We ran rev-vdW-DF2//r2SCAN+rVV10 on the reaction O-H* + Cu(hfac)2 → O-Cu(hfac)* + Hhfac (first ligand exchange) on low-cristobalite SiO$_{2}$(101) with 4.9 single silanol groups per square nanometre (1.63 nm² surface cell) (remark: not checked against measurements) and found that its ΔE$_{ads}$ before reaction (negative if bound) is -1.03 eV, its energy of the separated products relative to the separated reactants is 0.40 eV, its pre-desorption reaction energy, from separated reactants to adsorbed products is -0.24 eV and its product desorption energy is 0.64 eV.